TiCl4 adsorbed on fluorinated bixbyite Y2O3(111), with 9.3 F per nm², coverage 0.52 per nm², intact
functional: ωB97M-V//r2SCAN+rVV10
remark: not checked against measurements; one of several forms of this termination
adsorption energy (negative if bound): -2.63 eV

amorphous indium gallium zinc oxide with an atomic ratio of In:Ga:Zn = 3:1:2, In atom (bonded to 6 O; 3.66 Å from the defect) at an O vacancy holding one H (charge +1; as H on metal; the missing O was bonded to 1 In, 1 Ga and 2 Zn; nearest metals Zn at 2.0 Å, Zn at 2.0 Å, In at 2.5 Å, Ga at 2.9 Å and Ga at 3.2 Å)
functional: DFT (r2SCAN)
remark: such values missed their lab check, which had only other elements; a learned potential made the glass
quadrupole coupling constant C_Q of ¹¹⁵In: 281 MHz
asymmetry η_Q of the quadrupole coupling tensor: 0.44

Al substituting for Ru at the coincidence interface of RuAl(110) with Ti-terminated TiN(111), one antisite atom per 1.64 nm², matched at 13:21 surface cells, rotated by 11.3°, TiN strained by 1.7% and -1.2%
functional: DFT (r2SCAN)
remark: this method missed its lab check; an idealized interface, with no sites tried inside the TiN; the conductor would break within itself first
ΔW_sep per antisite (Rice–Wang), antisite on the TiN fracture surface, negative if embrittling: 0.73 eV
change in the work of separation per unit area for an antisite atom on the TiN fracture surface: 0.07 J/m^2

ZrHfO4 (P21, monoclinic), substitutional Si on the O site (SiO), an ordered alloy, on the 2a site with 2 Zr + 1 Hf + 1 O neighbours at a mean 2.21 Å
functional: hybrid DFT (HSE06)
highest stable defect charge state: 6 e
lower end of the stable charge-state range: -2 e

YAl2 (Fd-3m, cubic), Al vacancy (VAl)
functional: DFT (r2SCAN)
remark: this method missed its lab check on diffusion in compounds
migration energy: 0.94 eV
Q (formation plus migration), stoichiometric crystal at 300 °C: 2.68 eV

ZnO, substitutional Ti on the Zn site (TiZn), charge +2
functional: hybrid DFT (HSE06)
on-site force constant of Ti along the softest direction: 31.1 eV/Å²
on-site force constant of Ti along the intermediate principal axis: 33.6 eV/Å²
on-site IFC of Ti (stiffest axis): 33.6 eV/Å²

single silicon adatom on a bare AlN(10-10) surface
functional: transition-state theory on HSE06//r2SCAN+rVV10 with r2SCAN+rVV10's prefactor
remark: the same calculation in r2SCAN+rVV10 missed its lab check on barriers; only a scale, as the barrier is under 3 kT
single-path hopping rate in the most favorable direction at 100 °C: 3e+11 s⁻¹
single-path hopping rate in the most favorable direction at 250 °C: 6.4e+11 s⁻¹
single-path hopping rate in the most favorable direction at 400 °C: 9.7e+11 s⁻¹

β-Si3N4 (0001) with surface densities of 6.0 nm⁻² for NH2 and 6.0 nm⁻² for NH, surface N atom (bonded to H and Si, and to Si of the adsorbate; donating an H bond to N; level with the adsorbate-free surface's top heavy atom) beside the adsorbed product of the step N-SiH2Cl* + H → N-SiHCl* + H2 (earlier: SiH2Cl2 binds at N-H and loses Cl as HCl), coverage 0.67 per nm²
functional: r2SCAN on r2SCAN+rVV10 geometries
remark: the product may have lower forms
Bader atomic charge q(N) in the electronic ground state: -2.02 e
Bader charge of N with the core hole (hole charge included): -1.61 e

amorphous In-Ga-Zn oxide (In:Ga:Zn = 1:1:2), 16 O atoms (those within 4 Å of the defect) at an O vacancy holding two H (charge 0; as two H on metals; the missing O was bonded to 1 In, 1 Ga and 2 Zn; nearest metals In at 1.9 Å, Zn at 2.4 Å, Zn at 2.4 Å, Ga at 2.7 Å and Zn at 3.4 Å)
functional: DFT (r2SCAN)
remark: not checked against measurements; a learned potential made the glass; includes a lasting rearrangement of the glass
average initial-state O 1s core-level binding energy shift relative to the same atoms in the defect-free structure: 0.01 eV

amorphous In-Zn mixed oxide with a molar In-to-Zn ratio of 1:1, Zn atom (bonded to 5 O; 3.85 Å from the defect) at an O vacancy holding one H (charge +1; as H on metal; the missing O was bonded to 1 In and 3 Zn; nearest metals Zn at 1.9 Å, In at 1.9 Å, Zn at 2.1 Å, Zn at 2.6 Å and Zn at 3.3 Å)
functional: DFT (r2SCAN)
remark: such values missed their lab check; a learned potential made the glass
⁶⁷Zn NMR quadrupolar coupling parameter C_Q: -18.2 MHz
asymmetry η_Q of the quadrupole coupling tensor: 0.87

a-HfO2 with a surface OH coverage of 6.7 per nm², reaction O-[C3H9Si]* + Hf(NMe2)4 → O-Hf(NMe2)3* + [C3H9Si]NMe2 (Hf(NMe2)4 = tetrakis(dimethylamido)hafnium) at a full inhibitor layer of methoxytrimethylsilane (bound by SiMe3(OMe) + H* → SiC3H9* + CH4O; 2.5 per nm²), less one molecule per cell,, 1.19 nm² cell, gas at 10 Pa
functional: transition-state theory on r2SCAN+rVV10
remark: not checked against measurements; one patch of a glass that a learned potential made; with estimated vibrations
common logarithm of the net per-site reaction rate in s⁻¹ at 150 °C, competition from other reactions ignored: -13.8
common logarithm of the net per-site reaction rate in s⁻¹ at 250 °C, competition from other reactions ignored: -12.6
common logarithm of the net per-site reaction rate in s⁻¹ at 350 °C, competition from other reactions ignored: -11.8

cyclo[CCH2CHCHCHCHCHCH] adsorbed on Al-terminated θ-CuAl2(001)
functional: r2SCAN+rVV10//rev-vdW-DF2
remark: the same calculation in rev-vdW-DF2 missed its lab check
E_f (vs. CH4(g), H2(g)): 9.76 eV

aluminum adlayer on RuAl(110) with mixed Al/Ru termination, 1.01 nm² cell
functional: rev-vdW-DF2
remark: at best metastable in rev-vdW-DF2
work function at an adsorbate density of 13.8 nm⁻²: 4.53 eV

a-Al2O3 with a surface OH coverage of 7.2 per nm², pyrrole adsorbed, 1.11 nm² cell
functional: r2SCAN+rVV10
remark: not checked against measurements; includes a surface proton's move; one patch of a glass that a learned potential made; the slab has a lower form
adsorption energy for molecular (undissociated) adsorption, negative if favourable: -0.99 eV

GaAs (F-43m), interstitial H at the Ga core of the 30° Shockley partial, Burgers vector 1/6⟨112⟩, line along ⟨110⟩, glide plane (111), core structure: glide set, with its core atoms paired along the line, one defect per 16.0 Å of line
functional: DFT (r2SCAN)
d_NN(H) at the dislocation core, q = +1: 1.69 angstrom
q_Löwdin(H) at the dislocation core, defect charge q = +1: -0.13 e
core-centre distance of the minimum-energy site, charge +1: 0.7 angstrom
excess Voronoi volume, in the undecorated dislocation core, of the lowest-energy site for defect charge +1: -0.2 %

CCHCHCHCCC(ads) → CCHCHCHC(ads) + C2(ads) on mixed-terminated (Al/Co) CoAl(110)
functional: harmonic transition-state theory on RPBE//rev-vdW-DF2
base-10 logarithm of the forward reaction rate constant in s⁻¹ at 200 °C: 9.4
base-10 logarithm of the forward reaction rate constant in s⁻¹ at 300 °C: 10.0
base-10 logarithm of the forward reaction rate constant in s⁻¹ at 400 °C: 10.5

niobium occupying one tungsten site in a single layer of 2H-WSe2 in vacuum with both in-plane lattice constants expanded by 4%
functional: dielectric-dependent range-separated hybrid r2SCAN
remark: a charge is only barely stable
lowest-energy charge state for a mid-gap Fermi level: -1 e
most positive thermodynamically stable charge: 1 e
lowest accessible stable charge state q: -1 e

2H-WSe2 (P63/mmc) with Nb on 2% of the W sites (3.2×10²⁰ cm⁻³), bulk layered crystal, periodic array of neutral dopants, at the undoped r2SCAN+rVV10 lattice, no spin-orbit coupling
functional: TASK on r2SCAN+rVV10 geometries
remark: not checked against measurements; the sampled k-points may miss some valleys
hole Fermi energy (E_v − E_F) with the acceptors replaced by host atoms and their holes compensated by jellium: 0.210 eV

gaseous CoF(CO)3, name: tricarbonylfluorocobalt
functional: PBE0-D3(BJ)//ωB97X-D3(BJ)
remark: a ground state's spin is unsure
relative electronic energy of the singlet (triplet = 0): 0.50 eV

amorphous indium gallium zinc oxide with an atomic ratio of In:Ga:Zn = 4:2:3, O atom (bonded to 1 Ga and 2 Zn at 1.90 to 1.94 Å), defect-free, quenched sample 6
functional: r2SCAN with semicore states
remark: such values missed their lab check; a learned potential made the glass
C_Q (e²qQ/h) of ¹⁷O: 3.41 MHz

4H-SiC, Ti interstitial defect (Ti(i)), net spin 2 μB at charge +2 and 3 μB at charge +1
functional: DD-r2SCAN
remark: such values missed their lab check
photoluminescence linewidth at 0 K for recombination of a conduction-band electron with the defect in charge state +2: 0.37 eV
full width at half maximum of the emission band at 0 K for hole capture at charge +1: 0.40 eV

a-In2O3, In atom (neighbours O at 2.05, 2.13, 2.16, 2.17 and 2.37 Å; H at 1.93 Å; nearest metal In at 3.03 Å; 1.93 Å from the defect) at interstitial H (charge -1; as H on metal; nearest metals In at 1.9 Å, In at 2.0 Å, In at 2.9 Å, In at 3.0 Å and In at 3.2 Å)
functional: LAK on r2SCAN geometries
remark: such values missed their lab check, which had only other elements; a learned potential made the glass; usually not the lowest form at this charge
quadrupole coupling constant C_Q of ¹¹⁵In: 248 MHz
asymmetry η_Q of the quadrupole coupling tensor: 0.73

a-InGaZnO4 (cooling rate 3 K/ps), Ga atom (bonded to 4 O; 3.78 Å from the defect) at an O vacancy holding one H (charge +1; as H on metal; the missing O was bonded to 3 In and 1 Zn; nearest metals Zn at 2.0 Å, In at 2.0 Å, In at 2.7 Å, In at 3.1 Å and Ga at 3.3 Å)
functional: LAK on r2SCAN geometries
remark: such values missed their lab check; a learned potential made the glass
nuclear quadrupole coupling constant C_Q of ⁷¹Ga: -12.8 MHz

clean Si(001)-2x1, rebonded SB-stepped, reaction SiH4(g) → SiH3* + H* (dissociative adsorption) at the two atoms of the upper terrace's last dimer (bare Si and bare Si), 4.73 nm² cell
functional: transition-state theory on rev-vdW-DF2//r2SCAN+rVV10
remark: r2SCAN+rVV10 missed its lab check on barriers; the steps were kept buckled, though a level form with spins is lower in some methods
lg(r/s⁻¹) per free surface site, gas → TS, 1 Torr, 400 °C: 2.3
lg(r/s⁻¹) per free surface site, gas → TS, 1 Torr, 600 °C: 2.5
lg(r/s⁻¹) per free surface site, gas → TS, 1 Torr, 800 °C: 2.6
lg(r/s⁻¹) per free surface site, gas → TS, 1 Torr, 1000 °C: 2.8
log10 of the surface reaction rate constant in s⁻¹, starting from the adsorbed state, at 400 °C: 8.5
log10 of the surface reaction rate constant in s⁻¹, starting from the adsorbed state, at 600 °C: 9.2